First-principles data

compound; case; functional; mean distance from Cl to 2 Ga neighbours (for the defect's Cl, 64-site cell, one k-point) [Å]; net spin moment [μB]
gallium(III) arsenide (GaAs); Cl_As, charge state 0, C_2v symmetry; DFT-r2SCAN; 2.408; 0